Er3Al5O12 garnet
functional: vdW-DF2
formation energy: -3.66 eV atom⁻¹

Nb2SnC MAX phase
functional: vdW-DF3-opt2
formation energy: -0.49 eV atom⁻¹